Benchmark for hcp Y (P63/mmc)

Bulk modulus: calculated: revPBE+D3 41.5 GPa; r2SCAN0 45.1 GPa; PET-OMat-S (machine-learned potential) 34.8 GPa; MACE-MPA-0 (machine-learned potential) 43.07 GPa; revTPSS 42.3 GPa; DFT (PBE) 41.2 GPa; DFT (r2SCAN) 41 GPa; optB86b-vdW 43 GPa; PBE0 43.8 GPa; DFT (PBEsol) 42.46 GPa; r2SCANh 43 GPa; hybrid DFT (HSE06) 42.5 GPa; DFT-LDA 43.9 GPa; B3LYP 39.8 GPa | expt.: 41.2 GPa (298 K); 41.6 GPa (hexagonal, single crystal, 75 K, Reuss value from single-crystal elastic constants); 41.3 GPa (275 K)